First-principles data

FeB-type YNi (Pnma), r2SCAN structure, axes b < c < a | DFT-HSE06 | average Fermi velocity 4.91 ×10⁵ m/s
amorphous 5:1:6 indium-gallium-zinc oxide, O atom (bonded to 1 In and 3 Zn; 3.68 Å from the defect) at an O vacancy (charge +2; the missing O was bonded to 3 In; nearest metals In at 2.3 Å, In at 2.5 Å, In at 3.0 Å, In at 3.2 Å and In at 3.3 Å) | HSE06 on r2SCAN geometries (remark: such values missed their lab check; a learned potential made the glass; includes a lasting rearrangement of the glass) | ¹⁷O quadrupolar coupling constant C_Q -1.47 MHz
C10H17N2O8⁺ in water, singlet, protonated at amine N ×2 and carboxyl O ×3; ligand, in any protonation state: ethylenediaminetetraacetate | B3LYP-D4/C-PCM with 12 explicit outer waters | mean H-bond count with outer waters (solute as donor) 3 | mean number of hydrogen bonds donated to the solute by outer-shell water molecules 6.7
Al3Zr (zirconium trialuminide) (#139), zirconium-site vacancy (V_{Zr}), D023 structure | RPBE (remark: the same calculation in r2SCAN missed its lab check on diffusion in compounds) | effective E_f of the defect in stoichiometric material at 300 °C 1.43 eV
m-HfO2(-111) surface with mixed hydroxylation, 2.3 bridging and 2.3 terminal OH per nm², reaction O-H* + ZnEt2 → O-ZnEt* + C2H6 (first ligand exchange), 1.31 nm² cell | ωB97M-V//r2SCAN+rVV10 (remark: not checked against measurements) | E_ads before reaction (negative = bound) -1.60 eV | reaction energy from separated reactants to separated products -1.40 eV | overall reaction energy at the best site found, separated reactants to separated products -1.81 eV | reaction energy from separated reactants to adsorbed products, before desorption -1.81 eV | desorption energy of the gas-phase product 0.41 eV
silicon (001) (clean, 2x1 reconstruction), band of the rock of CH3 bonded to Si (mixed with the wag of SiH2 bonded to C and Ge; 2 modes per cell) at the reacting site after the step SiH3CH3(g) → SiH2CH3* + H* (at the two atoms of one dimer (bare Si and bare Ge)), 2.4 nm² cell | DFT-PBEsol (remark: not checked against measurements; the product may have lower forms) | IR intensity per cell with the field normal to the surface 110 km/mol
alpha-quartz silicon dioxide (#154), aluminum–germanium complex (Al_{Si}–Ge_{Si}), charge -1, atom: Al with 4 O at 1.73 to 1.74 Å, part of the defect | HSE06 ΔSCF on r2SCAN geometries (remark: such values missed their lab check, which had only other elements) | Al 2p binding energy minus that of aluminum substituting for silicon in charge state -1 0.01 eV
amorphous 1:1:2 indium-gallium-zinc oxide, O atom (neighbours Zn at 1.94 Å (which has 4 O), Zn at 2.10 Å (5 O), In at 2.18 Å (5 O), In at 2.30 Å (6 O)), defect-free, quenched sample 3 | HSE06 ΔSCF on r2SCAN geometries (remark: not checked against measurements; a learned potential made the glass) | O 1s XPS binding energy shift vs. the mean over O atoms in the defect-free film -0.12 eV
CuH (P63mc) | r2SCAN+rVV10//rev-vdW-DF2 (remark: not checked against measurements) | Gibbs formation energy at 200 °C under 1 bar H2, from solid Cu, harmonic phonons 0.239 eV atom⁻¹ | Gibbs formation energy at 300 °C under 1 bar H2, from solid Cu, harmonic phonons 0.266 eV atom⁻¹ | Gibbs formation energy at 400 °C under 1 bar H2, from solid Cu, harmonic phonons 0.294 eV atom⁻¹
gas-phase DEA reaction ZnHI + e⁻ → ZnH⁻ + I | ωB97M-V//ωB97X-D3(BJ) (remark: not checked against measurements) | reaction threshold energy from thermochemistry at 0 K 2.54 eV
AlH2(N(CH3)3)(a) → AlH(N(CH3)3)(a) + H(a) on molybdenum(110) | harmonic transition-state theory on r2SCAN+rVV10//rev-vdW-DF2 (remark: the same calculation in rev-vdW-DF2 missed its lab check on barriers; no saddle, as the path falls straight to the products; further bonds break past the saddle) | log10 k_fwd (s⁻¹) at 200 °C 13.0 | log10 k_fwd (s⁻¹) at 300 °C 13.0 | log10 k_fwd (s⁻¹) at 400 °C 13.0 | log10(k_rev/s⁻¹) at 300 °C, per site at unit coverages 11.1
4H-SiC (P63mc), Ge on Si's site next to interstitial H, 4H polytype, charge 0, spin 1/2, on the quasi-cubic site of Si, about Cs symmetry, nucleus: C with 4 Si at 1.88 to 1.90 Å, 2.3 Å from the atom with the most spin | DFT-HSE06 (remark: this charge is never the stable one) | ¹³C isotropic hyperfine parameter a_iso 17.2 MHz | ¹³C anisotropic hyperfine parameter b (A∥ = a + 2b) 4.70 MHz | local spin population from Voronoi analysis 0.041 electrons | atomic s spin population ρs (PAW sphere) 0.003 electrons | PAW-sphere p spin population of the atom 0.022 electrons
O vacancy near the amorphous Al2O3/amorphous InGa3Zn2O8 interface, 4.0 Å into the amorphous Al2O3 from interface 2, at a site bonded to 3 Al | DFT-r2SCAN (remark: one site in one model; shallow levels aren't counted; the defect moves or rebonds away from this site; a lower structure may be missing) | stable charge state q for any EF in the a-InGa3Zn2O8 gap 2 e
the gas-phase reaction LaCp2(OiPr) → LaCp2 + OiPr | a collision-limit estimate on ωB97M-V//PBE0-D3(BJ) (remark: not checked against measurements) | log10 of an upper bound on the high-pressure rate constant in s⁻¹ at 200 °C -35.8 | log10 of an upper bound on the high-pressure rate constant in s⁻¹ at 300 °C -26.4 | log10 of an upper bound on the high-pressure rate constant in s⁻¹ at 400 °C -19.8
O vacancy with 2 added F atoms near the amorphous HfO2/amorphous InGaZnO4 interface, 2.4 Å into the amorphous InGaZnO4 from interface 1 | DFT-HSE06 (remark: one site in one model; includes a wider rearrangement of the stack; not checked against measurements) | total binding energy with respect to 2 isolated F atoms (positive = stable), with the charge state held at 0 8.87 eV
bixbyite indium sesquioxide, nitrogen–silicon complex (N_{O}–Si_{In}), charge 0, C1 symmetry, local vibrational mode: the 6th highest of 7 found about its light atoms, in a phonon gap | DFT-r2SCAN (remark: the structure may be metastable in r2SCAN) | mode kinetic energy fraction on O at 1.72 Å from the defect Si atom (higher value of 2 such neighbors) 0.22 | fractional contribution of the defect's silicon atom to the kinetic energy of the mode 0.12 | mode kinetic energy fraction on O at 1.72 Å from the defect Si atom (lower value of 2 such neighbors) 0.11 | fraction of the mode's kinetic energy on one O atom 1.71 Å from the defect Si atom 0.09 | fraction of the mode's kinetic energy on one In atom 2.23 Å from the defect N atom 0.04 | fractional contribution of the defect's nitrogen atom to the kinetic energy of the mode 0.04
gas-phase reaction AlMe2(CF3) → AlMe(CF3) + Me | a collision-limit estimate on r2SCAN-D4//PBE0-D3(BJ) (remark: not checked against measurements) | log10 of an upper bound on the high-pressure rate constant in s⁻¹ at 200 °C -18.0 | log10 of an upper bound on the high-pressure rate constant in s⁻¹ at 300 °C -11.8 | log10 of an upper bound on the high-pressure rate constant in s⁻¹ at 400 °C -7.4
CaMgSi2O6 in non-crystalline form, reaction Mg-O + H2O → Mg-OH + H-O of one molecule with one Mg-O bond, at one 1.91 Å bond picked as typical, with the attacked Mg bonded to 4 O, and the leaving O to 1 Si, 1 Mg and 1 Ca at angles of 98° and 142° to the bond | PBE0-D3(BJ) on r2SCAN+rVV10 geometries (remark: a learned potential made the glass; the attacked bond doesn't fully break) | calculated transition-state band gap at Γ 6.40 eV | calculated Eg (supercell, Γ, product state) 6.53 eV
Au (gold) (#225), self-supporting film (orientation (111), thickness 0.95 nm), 4 atomic layers, 300 K, current along [10-1] | PBEsol + non-self-consistent spin-orbit coupling on rescaled r2SCAN geometries (remark: not checked against measurements) | ballistic-limit G/W (chemical potential shift Δμ = -0.2 eV) 11.4 G₀/nm | ballistic-limit G/W (chemical potential shift Δμ = -0.1 eV) 11.5 G₀/nm | ballistic-limit G/W (chemical potential shift Δμ = +0.1 eV) 11.8 G₀/nm | ballistic-limit G/W (chemical potential shift Δμ = +0.2 eV) 12.0 G₀/nm
RuAl (ruthenium monoaluminide) (#221), vanadium on the ruthenium site | RPBE + defect scattering theory (remark: not checked against measurements) | residual resistivity per atomic percent in the dilute limit 6.34 μΩ cm per at.%
dipolar dissociation (DD) channel e⁻ + CHBrI2 → I⁻ + [CHBrI]⁺ + e⁻ (gas phase) | r2SCAN-D4//ωB97X-D3(BJ) (remark: not checked against measurements) | reaction threshold energy from thermochemistry at 0 K 6.67 eV
gas-phase reaction In(OiPr)3 → In(OH)(OiPr)2 + propene | r2SCAN-D4//PBE0-D3(BJ) (remark: not checked against measurements) | one-step enthalpy of the transition state relative to the reactants at 298 K 229.4 kJ/mol
SiGe (F-43m) with B replacing 1.56% of the Si atoms (3.7×10²⁰ cm⁻³), ordered alloy, periodic array of neutral dopants, at the undoped r2SCAN lattice, no spin-orbit coupling | DFT-r2SCAN (remark: not checked against measurements) | dopant-induced VB edge shift (host-core reference) 0.040 eV | Bloch character retained by the valence band edge 99 % | B contribution to the valence band maximum 1.0 % | CBM shift upon doping, with host-core alignment 0.030 eV | CBM spectral weight 100 % | fraction of the conduction band edge state on boron 0.4 %
vacancy-compensated La-doped Pca2₁ Hf0.5Zr0.5O2, La on 6.25% of cation sites and vacancies on 1.56% of O sites, (001) film at -2% biaxial strain, one quasi-random Hf15Zr15La2O63 cell, single domain, axis 1 the long one and 3 along the polarization as counted from fluorite | r2SCAN+rVV10 (remark: not checked against measurements) | second-order elastic constant C44 77 GPa | second-order elastic constant C55 75 GPa | second-order elastic constant C66 131 GPa